At the DFT-r2SCAN level, Ru (P6<sub>3</sub>/mmc) shows an ω<sub>p</sub> (E ∥ a) of 8.8 eV and an ω<sub>p</sub> (E ∥ c) of 8.0 eV. According to DFT-r2SCAN, Zr<sub>5</sub>CSb<sub>3</sub> (P6<sub>3</sub>/mcm) has a plasma energy ħω_p of 2.2 eV, a ⟨v_F²⟩^(1/2) of 0.24 ×10⁶ m/s, an electron–phonon coupling-weighted log-average phonon energy ħω_log of 17 meV, an Allen–Dynes root-mean-square phonon frequency ω<sub>2</sub> of 24 meV, an electron-phonon coupling constant λ times mean square phonon energy of 420 meV² and a λ-weighted median phonon energy of 15 meV. According to DFT-r2SCAN, DyCdGa (P-62m) has a plasma energy ħω_p of 1.7 eV, a ⟨v_F²⟩^(1/2) of 0.46 ×10⁶ m/s, an electron–phonon coupling-weighted log-average phonon energy ħω_log of 13 meV, an Allen–Dynes root-mean-square phonon frequency ω<sub>2</sub> of 15 meV, an electron-phonon coupling constant λ times mean square phonon energy of 23 meV² and a λ-weighted median phonon energy of 14 meV. At the DFT-r2SCAN level, Mg<sub>6</sub>Si<sub>2</sub>N (Fm-3m) shows a plasma energy ħω_p of 3.4 eV, a ⟨v_F²⟩^(1/2) of 0.45 ×10⁶ m/s, an electron–phonon coupling-weighted log-average phonon energy ħω_log of 22 meV, an Allen–Dynes root-mean-square phonon frequency ω<sub>2</sub> of 27 meV, an electron-phonon coupling constant λ times mean square phonon energy of 330 meV² and a λ-weighted median phonon energy of 24 meV. At the PBEsol with spin–orbit coupling level, A15 V<sub>3</sub>Sb shows a plasma energy ħω_p of 2.0 eV, a ⟨v_F²⟩^(1/2) of 0.22 ×10⁶ m/s, a spin-summed density of states at the Fermi energy of 0.45 per eV per atom, a dimensionless electron–phonon coupling (EPC) strength λ of 0.37, a transport electron-phonon coupling constant of 0.36 and a phonon energy at which the cumulative transport electron-phonon coupling reaches half its total of 29 meV. At the DFT-r2SCAN level, Sc<sub>3</sub>As<sub>2</sub>Se (Immm) shows a plasma energy ħω_p of 4.1 eV, a ⟨v_F²⟩^(1/2) of 0.66 ×10⁶ m/s, an electron–phonon coupling-weighted log-average phonon energy ħω_log of 23 meV, an Allen–Dynes root-mean-square phonon frequency ω<sub>2</sub> of 25 meV, an electron-phonon coupling constant λ times mean square phonon energy of 130 meV² and a λ-weighted median phonon energy of 26 meV. At the DFT-r2SCAN level, Rh<sub>3</sub>Te<sub>8</sub> (R-3) shows a plasma energy ħω_p of 2.4 eV, a ⟨v_F²⟩^(1/2) of 0.42 ×10⁶ m/s, a spin-summed density of states at the Fermi energy of 0.31 per eV per atom, a dimensionless electron–phonon coupling (EPC) strength λ of 0.35, a transport electron-phonon coupling constant of 0.36 and a phonon energy at which the cumulative transport electron-phonon coupling reaches half its total of 13 meV. According to DFT-r2SCAN, Rh<sub>4</sub>AlSi<sub>3</sub> (R3) has a plasma energy ħω_p of 3.1 eV, a ⟨v_F²⟩^(1/2) of 0.28 ×10⁶ m/s, an electron–phonon coupling-weighted log-average phonon energy ħω_log of 19 meV, an Allen–Dynes root-mean-square phonon frequency ω<sub>2</sub> of 23 meV, an electron-phonon coupling constant λ times mean square phonon energy of 390 meV² and a λ-weighted median phonon energy of 18 meV. At the DFT-r2SCAN level, TiNbCu<sub>4</sub> (Immm) shows an ω<sub>p</sub> (E ∥ a) of 3.5 eV, a ħω_p,b of 6.0 eV and an ω<sub>p</sub> (E ∥ c) of 3.4 eV. According to DFT-r2SCAN, MoAl<sub>5</sub> (P6<sub>3</sub>22) has an ω<sub>p</sub> (E ∥ a) of 3.9 eV and an ω<sub>p</sub> (E ∥ c) of 3.6 eV. According to PBEsol with spin–orbit coupling, LaMg<sub>2</sub>AuSn (I4mm) has a plasma energy ħω_p of 3.2 eV, a ⟨v_F²⟩^(1/2) of 0.47 ×10⁶ m/s, an electron–phonon coupling-weighted log-average phonon energy ħω_log of 9.2 meV, an Allen–Dynes root-mean-square phonon frequency ω<sub>2</sub> of 14 meV, an electron-phonon coupling constant λ times mean square phonon energy of 61 meV² and a λ-weighted median phonon energy of 8.2 meV. At the DFT-r2SCAN level, NbNiB (Cmcm) shows a plasma energy ħω_p of 3.4 eV, a ⟨v_F²⟩^(1/2) of 0.35 ×10⁶ m/s, a spin-summed density of states at the Fermi energy of 0.40 per eV per atom, a dimensionless electron–phonon coupling (EPC) strength λ of 0.30, a transport electron-phonon coupling constant of 0.31 and a phonon energy at which the cumulative transport electron-phonon coupling reaches half its total of 22 meV.